When the aqueous conversion of [Cu(C3H5NO2S)(H2O)3] (square pyramidal, doublet, ligand bound by 1 amine N and 1 thiol S) to [Cu(C3H5NO2S)(H2O)2] (square planar, doublet, ligand bound by 1 amine N and 1 thiol S) (balanced by liquid water; ligand, in any protonation state: L-cysteinate) is calculated with ωB97M-V/SMD//B3LYP-D4 with no outer waters (remark: not checked against measurements), the ΔG° at 25 °C is 9.0 kJ mol⁻¹.
We ran r²SCAN+rVV10 with HSE06 band edges on C_i in romarchite (SnO) (remark: a lower state may be missing; a further charge may be stable; this method missed its lab check) and found that its most positive stable charge state is -1 e and its lowest thermodynamically stable charge state is -2 e.